First-principles data

With DFT (PBEsol), we obtain for a Ti_Zr center (8-fold site) in Zr3GeO8 (I-42m) (1-in-12 replacement) a substitution energy of 2.22 eV.